orthorhombic MnRaF4 (space group Cmc21) was studied in r2SCAN+U, where its mean Bader atomic volume of radium equals 27.6 Å^3, its mean Bader atomic volume of manganese equals 10.0 Å^3 and its mean Bader atomic volume of fluorine equals 15.5 Å^3.
rhombohedral CuPd3Mg4 (space group R-3m) was studied in r2SCAN, where its mean Bader atomic volume of magnesium equals 5.6 Å^3, its mean Bader atomic volume of palladium equals 27.0 Å^3 and its mean Bader atomic volume of copper equals 21.6 Å^3.
orthorhombic Al3Ba2Ge (space group Pmm2) was studied in r2SCAN, where its mean Bader atomic volume of barium equals 30.2 Å^3, its mean Bader atomic volume of aluminum equals 26.7 Å^3 and its mean Bader atomic volume of germanium equals 40.1 Å^3.
Within r2SCAN, orthorhombic AlMoZr (space group Amm2) is found to have a mean Bader atomic volume of zirconium of 15.9 Å^3, a mean Bader atomic volume of molybdenum of 23.1 Å^3 and a mean Bader atomic volume of aluminum of 14.7 Å^3.
monoclinic SrAg2Rb3F9 (space group C2/m) was studied in r2SCAN, where its mean Bader atomic volume of rubidium equals 26.6 Å^3, its mean Bader atomic volume of silver equals 14.4 Å^3, its mean Bader atomic volume of strontium equals 16.1 Å^3 and its mean Bader atomic volume of fluorine equals 16.1 Å^3.
tetragonal Rh2Mg2As (space group P4/mbm) was studied in r2SCAN, where its mean Bader atomic volume of magnesium equals 6.1 Å^3, its mean Bader atomic volume of rhodium equals 24.8 Å^3 and its mean Bader atomic volume of arsenic equals 21.0 Å^3.
monoclinic FeBiTl2O6 (space group C2/c) was studied in r2SCAN+U, where its mean Bader atomic volume of thallium equals 19.0 Å^3, its mean Bader atomic volume of bismuth equals 19.4 Å^3, its mean Bader atomic volume of iron equals 7.8 Å^3 and its mean Bader atomic volume of oxygen equals 14.3 Å^3.
Within r2SCAN, orthorhombic Al5ZnBa2 (space group Cmcm) is found to have a mean Bader atomic volume of barium of 27.3 Å^3, a mean Bader atomic volume of zinc of 28.6 Å^3 and a mean Bader atomic volume of aluminum of 23.5 Å^3.
Within r2SCAN, CrSi4P4 (space group P1) is found to have a mean Bader atomic volume of chromium of 11.3 Å^3, a mean Bader atomic volume of silicon of 12.0 Å^3 and a mean Bader atomic volume of phosphorus of 23.7 Å^3.
Within r2SCAN, tetragonal SnMoHf (space group I4mm) is found to have a mean Bader atomic volume of hafnium of 15.1 Å^3, a mean Bader atomic volume of molybdenum of 20.8 Å^3 and a mean Bader atomic volume of tin of 21.8 Å^3.
trigonal ordered Ba1.5Sr0.5ReN3 (space group P-3m1) was studied in r2SCAN, where its mean Bader atomic volume of barium equals 27.5 Å^3, its mean Bader atomic volume of strontium equals 17.0 Å^3, its mean Bader atomic volume of rhenium equals 23.2 Å^3 and its mean Bader atomic volume of nitrogen equals 19.1 Å^3.
orthorhombic GaPdYCa (space group Amm2) was studied in r2SCAN, where its mean Bader atomic volume of calcium equals 14.6 Å^3, its mean Bader atomic volume of yttrium equals 18.4 Å^3, its mean Bader atomic volume of palladium equals 32.0 Å^3 and its mean Bader atomic volume of gallium equals 29.8 Å^3.
Within r2SCAN+U, trigonal PuAcYO6 (space group P-31c) is found to have a mean Bader atomic volume of yttrium of 12.8 Å^3, a mean Bader atomic volume of actinium of 23.4 Å^3, a mean Bader atomic volume of plutonium of 13.9 Å^3 and a mean Bader atomic volume of oxygen of 16.5 Å^3.
Within r2SCAN, trigonal TcNa2F6 (space group P-3m1) is found to have a mean Bader atomic volume of sodium of 9.4 Å^3, a mean Bader atomic volume of technetium of 10.3 Å^3 and a mean Bader atomic volume of fluorine of 14.4 Å^3.
Within r2SCAN, Zr3Pd2N (space group Cmmm) is found to have a mean Bader atomic volume of zirconium of 14.8 Å^3, a mean Bader atomic volume of palladium of 21.4 Å^3 and a mean Bader atomic volume of nitrogen of 12.4 Å^3.
Within r2SCAN, hexagonal V3Ca5O13 (space group P63/m) is found to have a mean Bader atomic volume of calcium of 12.2 Å^3, a mean Bader atomic volume of vanadium of 7.4 Å^3 and a mean Bader atomic volume of oxygen of 15.9 Å^3.
Within r2SCAN, hexagonal IrTc3 (space group P63/mmc) is found to have a mean Bader atomic volume of technetium of 13.2 Å^3 and a mean Bader atomic volume of iridium of 16.8 Å^3.
Within r2SCAN+U, tetragonal MnSr4F10 (space group I4/m) is found to have a mean Bader atomic volume of strontium of 16.1 Å^3, a mean Bader atomic volume of manganese of 10.8 Å^3 and a mean Bader atomic volume of fluorine of 15.1 Å^3.
orthorhombic FeWNb14 (space group Cmmm) was studied in r2SCAN, where its mean Bader atomic volume of niobium equals 17.3 Å^3, its mean Bader atomic volume of tungsten equals 20.8 Å^3 and its mean Bader atomic volume of iron equals 15.9 Å^3.
SrDy2CuO5 (space group Pnma) was studied in r2SCAN+U, where its mean Bader atomic volume of strontium equals 17.5 Å^3, its mean Bader atomic volume of dysprosium equals 12.8 Å^3, its mean Bader atomic volume of copper equals 9.7 Å^3 and its mean Bader atomic volume of oxygen equals 13.3 Å^3.
NaLiOsBr6 (space group P-31c) was studied in r2SCAN+rVV10, where its mean Bader atomic volume of sodium equals 9.5 Å^3, its mean Bader atomic volume of lithium equals 3.7 Å^3, its mean Bader atomic volume of osmium equals 15.5 Å^3 and its mean Bader atomic volume of bromine equals 35.0 Å^3.
Within r2SCAN+rVV10, monoclinic RuK3Cl6 (space group P21/c) is found to have a mean Bader atomic volume of potassium of 20.9 Å^3, a mean Bader atomic volume of ruthenium of 13.5 Å^3 and a mean Bader atomic volume of chlorine of 32.2 Å^3.
monoclinic VS2 (space group C2/m) was studied in r2SCAN+rVV10, where its mean Bader atomic volume of vanadium equals 8.6 Å^3 and its mean Bader atomic volume of sulfur equals 22.8 Å^3.
Within r2SCAN+rVV10, orthorhombic GaInCa2Te5 (space group Cmc21) is found to have a mean Bader atomic volume of calcium of 15.6 Å^3, a mean Bader atomic volume of indium of 20.4 Å^3, a mean Bader atomic volume of gallium of 17.0 Å^3 and a mean Bader atomic volume of tellurium of 41.6 Å^3.
Within r2SCAN+U, Cs2RbPu3F12 (space group R-3m) is found to have a mean Bader atomic volume of cesium of 41.5 Å^3, a mean Bader atomic volume of rubidium of 27.7 Å^3, a mean Bader atomic volume of plutonium of 19.6 Å^3 and a mean Bader atomic volume of fluorine of 19.7 Å^3.
Within r2SCAN+rVV10, triclinic C13H10O3 (space group P-1) is found to have a mean Bader atomic volume of carbon of 9.4 Å^3, a mean Bader atomic volume of hydrogen of 6.5 Å^3 and a mean Bader atomic volume of oxygen of 15.9 Å^3.
Within r2SCAN, orthorhombic PtNdGe2 (space group Immm) is found to have a mean Bader atomic volume of neodymium of 19.6 Å^3, a mean Bader atomic volume of platinum of 23.0 Å^3 and a mean Bader atomic volume of germanium of 19.1 Å^3.
RbGeBr3 (space group R3m) was studied in r2SCAN+rVV10, where its mean Bader atomic volume of rubidium equals 32.4 Å^3, its mean Bader atomic volume of germanium equals 17.1 Å^3 and its mean Bader atomic volume of bromine equals 39.5 Å^3.
Within r2SCAN, hexagonal SnSc4C2S (space group P-6m2) is found to have a mean Bader atomic volume of scandium of 10.3 Å^3, a mean Bader atomic volume of tin of 33.7 Å^3, a mean Bader atomic volume of carbon of 18.3 Å^3 and a mean Bader atomic volume of sulfur of 23.2 Å^3.
tetragonal Co5Mn2V (space group I4/mmm) was studied in r2SCAN, where its mean Bader atomic volume of vanadium equals 9.6 Å^3, its mean Bader atomic volume of manganese equals 11.2 Å^3 and its mean Bader atomic volume of cobalt equals 12.5 Å^3.
Within r2SCAN, tetragonal GaIr2TiY (space group I-4m2) is found to have a mean Bader atomic volume of yttrium of 15.0 Å^3, a mean Bader atomic volume of titanium of 10.2 Å^3, a mean Bader atomic volume of iridium of 26.1 Å^3 and a mean Bader atomic volume of gallium of 14.4 Å^3.
Within r2SCAN, rhombohedral In2Pd2Mg3 (space group R-3m) is found to have a mean Bader atomic volume of magnesium of 6.9 Å^3, a mean Bader atomic volume of palladium of 31.1 Å^3 and a mean Bader atomic volume of indium of 25.8 Å^3.